Simulation summary

According to PBEsol, Pd1 Ta3 (space group Cmcm, orthorhombic) has a lowest zone-center optical phonon frequency (negative if imaginary) of 52.50 1/cm.